First-principles data

Task: estimate the TASK on r2SCAN geometries result for V-doped SnO2 (P42/mnm, 4.17% of Sn sites substituted, 1.1×10²¹ cm⁻³) (periodically doped with neutral impurities, r2SCAN cell parameters from before doping, excluding SOC) (remark: not checked against measurements).
Answer: calculated mean energy of the second-lowest majority-spin V d level in the gap above the valence band edge 2.38 eV, calculated bottom of the second-lowest majority-spin V d level in the gap (above the valence band edge) 2.30 eV, calculated top of the second-lowest majority-spin V d level in the gap (above the valence band edge) 2.45 eV, percentage occupation of the second-lowest majority-spin V d-derived level in the band gap 0.0 % and share on V of the second-lowest majority-spin V d level in the gap 83 %